DFT results

H interstitial near the amorphous SiO$_{2}$/amorphous InGaZnO$_{4}$ interface, d = 0.6 Å from interface 2 into a-SiO$_{2}$, bonding: 1 O (q = +1), 1 In + 1 Zn (q = -1) / HSE06 hybrid DFT (remark: one site in one model; shallow levels aren't counted) / thermodynamically stable charge state for all Fermi levels in the gap of amorphous InGaZnO$_{4}$: 1 e
In_Al near the a-Al$_{2}$O$_{3}$/a-InGaZnO$_{4}$ interface, 4-coordinated site (all O) in amorphous Al$_{2}$O$_{3}$, 1.4 Å away from interface 1 / HSE06 hybrid DFT (remark: one site in one model; shallow levels aren't counted) / thermodynamically stable charge state for all Fermi levels in the gap of amorphous InGaZnO$_{4}$: 0.00 e